DFT results

crystal  case  theory  result
BH3 adsorbed on Cl-precovered Rh(111) with 6.0 Cl atoms per nm²  simulation cell of 1.01 nm² in the surface plane  rev-vdW-DF2  net Bader charge of the adsorbate 0.05 e; adsorbate-induced work function change 0.21 eV; ω_max of the adsorbate (harmonic) 2493 cm⁻¹
NH2/Mo(111) adsorption system  -  rev-vdW-DF2  net Bader charge of the adsorbate -0.52 e; adsorption-induced work function shift Δφ for a surface area of 1.2 nm² per adsorbate -0.27 eV; ω_max of the adsorbate (harmonic) 3417 cm⁻¹